Calculated properties

Compound, Space group, Case, Functional, Remark, Surface energy [J/m²]
NaScS2, R-3m, "(11-20) surface, 7.4 Å film", HISS, doubtful: it includes the strain energy of another functional's geometry, 0.83
alpha-dimagnesium tricarbide, -, "(100) face, 13.2 Å film", LDA, doubtful: it includes the strain energy of another functional's geometry, 1.57
tetragonal TiGa2, I41/amd, "(001) face, 12.1 Å film", PET-MAD-S 1.6 (machine-learned potential), -, 1.57
Pb3Sn2SSe4, I4/mmm, "(100) surface, 8.5 Å film", MACE-MPA-0 (machine-learned potential), -, 0.17
trigonal ordered Rb0.5K0.5ZnP, P-3m1, "(11-20) face, 8.1 Å film", r2SCAN+rVV10, -, 0.64
monoclinic Ca2ZrSnS6, P21/c, "(010) face, 10.5 Å film", PET-OMAD-S (machine-learned potential), -, 0.58
Pb3S2Br2, C2/m, "(110) surface, 8.0 Å film", PBEsol, -, 0.26
Ti2ZnAl3, P63/mmc, "(10-10) surface, 13.3 Å film", BEEF-vdW, doubtful: it includes the strain energy of another functional's geometry, 1.74
Cs2AuMnBr6, I4/mmm, "(100) surface, 15.4 Å film", HISS, doubtful: it includes the strain energy of another functional's geometry, 0.09
rhombohedral V2Mn3CoSi2, R3m, "(11-20) face, 9.9 Å film", PBEsol, doubtful, 2.99
CrIr2, P-62m, "(10-10) surface, 18.5 Å film", PET-OMat-S (machine-learned potential), -, 2.57
hexagonal CaPt2, P63/mmc, "(10-10) face, 4.6 Å film", r2SCAN, -, 1.39
trigonal Hf2Ta2CN3, P-3m1, "(11-20) face, 4.6 Å film", r2SCAN, -, 2.83
monoclinic AgAsO3, C2/m, "(110) face, 12.2 Å film", LDA, -, 0.94
orthorhombic CuGa2AsSe2, Cmc21, "(100) face, 11.9 Å film", PBEsol+D3(BJ), doubtful: it includes the strain energy of another functional's geometry, 0.65
tetragonal Ca2YZn3, P4/mmm, "(110) face, 5.0 Å film", PBEsol, -, 0.86
tetragonal NiCu2Al, I-4m2, "(100) face, 7.2 Å film", EAM (force field), -, 1.48
monoclinic lithium platinate, C2/m, "(010) face, 9.0 Å film", PBEsol, -, 2.78
cubic dicesium cerium hexachloride, Fm-3m, "(111) face, 6.1 Å film", r2SCAN+D4, -, 0.10
CdZn3S4, Cm, "(010) surface, 9.6 Å film", PET-MAD-S 1.6 (machine-learned potential), -, 0.44
rhombohedral Pt2NiSi4, R-3m, "(11-20) face, 3.8 Å film", HSE06, doubtful: it includes the strain energy of another functional's geometry, 1.34
Ti4Mo, P21/m, "(100) surface, 8.9 Å film", r2SCAN+SOC, doubtful: it includes the strain energy of another functional's geometry, 2.18
WNi3Zn2, P4/mmm, "(101) surface, 5.1 Å film", PBEsol, -, 2.44
monoclinic YPt2In, P21/m, "(100) face, 10.5 Å film", WC, doubtful: it includes the strain energy of another functional's geometry, 1.08
Mn2FeSn, F-43m, "(110) surface, 4.2 Å film", PET-OMat-S (machine-learned potential), -, 1.29
orthorhombic Nb8Ge, Fmmm, "(100) face, 9.2 Å film", r2SCAN, -, 2.14
orthorhombic Ta5Rh, Cmmm, "(010) face, 13.6 Å film", PET-MAD-S 1.6 (machine-learned potential), -, 2.93
YbBr2, Pnnm, "(001) surface, 10.6 Å film", SCAN+rVV10, -, 0.55
PbO2, Pnnm, "(100) surface, 12.5 Å film", r2SCAN, -, 0.95
rhombohedral ordered Rb0.5Na0.5HgBr3, R-3, "(11-20) face, 10.7 Å film", r2SCAN, -, 0.10
monoclinic Ca8Mg2Rh, C2/m, "(001) face, 13.4 Å film", PBEsol, -, 0.55
hexagonal WNi3, P63/mmc, "(0001) face, 8.4 Å film", r2SCAN, -, 2.42